Task: estimate the DFT-PBEsol result for the point defect Fe_Ni (site 2 of 2) in Ni3V2O8 (nickel orthovanadate) (space group Cmce) (1 in 6).
Answer: net spin moment of the cell 14 μB and largest spin moment on one atom 3.543 μB

Task: estimate the r2SCAN+D3(BJ) result for the neutral point defect Va_Cu in KH3Cu2Se2O10 (space group C2/m) (36-atom cell).
Answer: net spin moment of the cell 1 μB and largest spin moment on one atom 0.759 μB

Q: What does DFT-r2SCAN give for a neutral Mn vacancy in rhodochrosite (MnCO3) (space group R-3c) (40-atom cell)?
A: The net spin moment of the cell is 3 μB and the largest spin moment on one atom is 4.574 μB.

Task: estimate the DFT-PBEsol result for Cu substituting for Cd (site 2 of 2) in Be2Cd2Zn3S7 (space group Cm) (1 in 6) (remark: doubtful).
Answer: net spin moment of the cell 0.222 μB and largest spin moment on one atom 0.086 μB

Task: estimate the r2SCAN+rVV10 result for the point defect Ti_Mn in MnNiF6 (space group R-3) (1 in 4).
Answer: net spin moment of the cell 17 μB and largest spin moment on one atom 2.648 μB

Q: What does HISS give for the neutral point defect S_i in PVS4 (space group P-1) (36-atom cell)?
A: The net spin moment of the cell is 0.000 μB and the largest spin moment on one atom is 1.726 μB.

Task: estimate the B1WC result for the neutral point defect Va_K in K2Pb2O3 (space group I213) (28-atom cell) (remark: doubtful).
Answer: net spin moment of the cell 0.000 μB and largest spin moment on one atom 0.000 μB

Task: estimate the WC result for the point defect Sb_Si in SrTiSi2O7 (space group Cmcm) (1 in 8).
Answer: net spin moment of the cell 1 μB and largest spin moment on one atom 0.369 μB

Q: What does TASK give for the point defect Bi_Te in AgCd2AlTe4 (space group I-42m) (1 in 16)?
A: The net spin moment of the cell is 1.003 μB and the largest spin moment on one atom is 0.312 μB.

Task: estimate the r2SCAN+D3(BJ)-ATM result for the neutral point defect Va_H in RbGaPH (space group P3m1) (36-atom cell).
Answer: net spin moment of the cell 1 μB and largest spin moment on one atom 0.159 μB

Task: estimate the BEEF-vdW result for the point defect Al_Si in Cs2SiF6 (cesium fluorosilicate) (space group Fm-3m) (1 in 4).
Answer: net spin moment of the cell 0.997 μB and largest spin moment on one atom 0.138 μB

Task: estimate the DFT (LDA) result for the point defect In_Sn in ZnAl2SnN4 (space group Pm) (1 in 4) (remark: doubtful).
Answer: net spin moment of the cell 0.406 μB and largest spin moment on one atom 0.136 μB